DFT results

Q: What does GGA-PBEsol give for Sr2ZnPBi [P21/m]?
A: The lowest ω_opt(Γ) (< 0 if imaginary) is 38.54 1/cm.

Q: What does GGA-PBEsol give for intermetallic FePt₃Ni₈ [P2/m] ((100)-plane biaxial strain: +3%)?
A: The unit-cell edge length a is 5.036 angstrom, the b-axis lattice constant is 3.714 angstrom, the unit-cell parameter c is 8.023 angstrom, the ρ_calc is 12.71 g/cm³, the avg. NN distance r_NN is 2.515 angstrom and the minimum distance from Pt to its nearest neighbors is 2.514 angstrom.

Task: estimate the HSE06 result for HfPd₂NiGe₂ (hafnium palladium nickel germanide) [P-4m2].
Answer: electronic density of states near the Fermi level (within about 0.2 eV) 0.445 states/eV per atom

Q: What does GGA-PBEsol give for BiSbSe₃ [Pm]?
A: The energy relative to the P21/m ordering is -1.044 meV per atom.

Q: What does GGA-PBEsol give for Dy₂BiO₂ (dysprosium bismuth oxide) [I4/mmm]?
A: The electronic density of states near the Fermi level (within about 0.2 eV) is 2.907 states/eV per atom, the spin polarisation in the vicinity of the Fermi level is -95.92 % and the maximum local spin moment is 4.738 μB.

Q: What does CAM-B3LYP give for ordered Cs₃OCl₀.₅Br₀.₅ [Cmmm]?
A: The computed minimum direct band gap is 4.667 eV.

Task: estimate the HISS result for CFN [I4mm] (at 4 GPa).
Answer: computed minimum direct band gap 9.130 eV

Q: What does r²SCAN give for intermetallic Sc₅RhPt₄ [P4/mmm]?
A: The formation energy from the elements is -1.28 eV per atom.